Simulation summary

The (100) surface of Al5P2AsSb2 (Imm2) (4.1 Å film) was studied in PET-OMAD-S (machine-learned potential), where its surface energy per unit area equals 0.6 J/m².